DFT results

At the r2SCAN level, Rb₆TeSF₂ (space group Fm3̄m) (remark: doubtful: the cell and its end members may not have kept one structure) shows a formation energy referenced to the Pm3̄m phases of Rb₃TeF and Rb₃SF of 8.350 meV per atom.